First-principles data

Zr6ON2 in Pnnm, (103) surface
functional: DFT-r2SCAN
vacuum work function: 3.16 eV

(331) TiPt2Zn surface in Fm-3m, no. 225
functional: DFT-r2SCAN
vacuum work function: 4.74 eV

(110) MnBeB3 surface in P21/m, no. 11, without spin polarization
functional: DFT-r2SCAN
vacuum work function: 4.82 eV

(01-11) Mn2Ru4N surface in P-3m1, no. 164
functional: DFT-r2SCAN
vacuum work function: 4.47 eV

(010) Pt4Ge3Sb2Te3 surface in P-1, no. 2
functional: r2SCAN+rVV10
vacuum work function: 4.99 eV

(112) MgCoIn surface in P42/mmc, no. 131
functional: DFT-r2SCAN
vacuum work function: 3.88 eV

(10-11) Ti2NbH7 surface in P-3m1, no. 164
functional: DFT-r2SCAN
vacuum work function: 4.07 eV

(100) MgAgAs-type LuPtSb surface
functional: DFT-r2SCAN
vacuum work function: 3.83 eV

(110) LaInTe surface in P4/nmm, no. 129
functional: r2SCAN+rVV10
vacuum work function: 3.41 eV

(010) VW surface in Cmmm, no. 65
functional: DFT-PBEsol
vacuum work function: 4.87 eV

(111) Zr5Pb2Te surface in Cmcm, no. 63
functional: r2SCAN+rVV10
vacuum work function: 3.80 eV

(20-21) PdAg surface in P63/mmc, no. 194
functional: DFT-r2SCAN
vacuum work function: 4.72 eV

MoTc4Si3 in I4/mcm, (110) surface
functional: DFT-r2SCAN
vacuum work function: 4.84 eV

YI2 in I4/mmm, (107) surface
functional: r2SCAN+rVV10
vacuum work function: 3.53 eV

(10-13) B35 CoSn surface
functional: DFT-r2SCAN
vacuum work function: 4.44 eV

(010) TiW3 surface in Immm, no. 71
functional: DFT-r2SCAN
vacuum work function: 4.79 eV

(021) YPdSi2 surface in Cmcm, no. 63
functional: r2SCAN+rVV10
vacuum work function: 3.28 eV

(100) Ba2Pd surface in P42/mnm, no. 136
functional: DFT-r2SCAN
vacuum work function: 2.05 eV

(10-11) Zr6BeB11 surface in P-62m, no. 189
functional: DFT-r2SCAN
vacuum work function: 3.74 eV

(110) AlSn6O8 surface in F-43m, no. 216
functional: DFT-r2SCAN
vacuum work function: 5.20 eV

(110) CaMnB4 surface in Cmmm, no. 65
functional: DFT-r2SCAN
vacuum work function: 3.90 eV

(101) RuBe3 surface in P21/c, no. 14
functional: DFT-r2SCAN
vacuum work function: 4.85 eV

antiperovskite Ba3SnO in Pm-3m, (210) surface
functional: r2SCAN+rVV10
vacuum work function: 2.41 eV

(311) OsIrAl2 surface in Fm-3m, no. 225
functional: DFT-r2SCAN
vacuum work function: 4.59 eV

(001) TbReCo surface in Cmcm, no. 63
functional: DFT-r2SCAN
vacuum work function: 2.58 eV

Zr3N2 in R-3c, (11-20) surface
functional: DFT-r2SCAN
vacuum work function: 3.32 eV

(130) Ti3BeB4C surface in Amm2, no. 38
functional: DFT-r2SCAN
vacuum work function: 4.20 eV

(311) Y6Al2BC surface in Fm-3m, no. 225
functional: DFT-r2SCAN
vacuum work function: 3.21 eV

(10-12) TiMo2C2 surface in P-3m1, no. 164
functional: DFT-PBEsol
vacuum work function: 4.23 eV

(311) Y2Zr3Ru2 surface in C2/c, no. 15
functional: DFT-r2SCAN
vacuum work function: 2.99 eV

(10-11) hR24-tungsten triboride surface
functional: DFT-r2SCAN
vacuum work function: 6.00 eV

(11-20) MnFeRu2Ga2 surface in P-3m1, no. 164
functional: DFT-r2SCAN
vacuum work function: 4.67 eV